Calculated properties

HSE predicts that PuHgTl2S4 (space group P2/m, #10) has a theoretical band gap of 0.77 eV.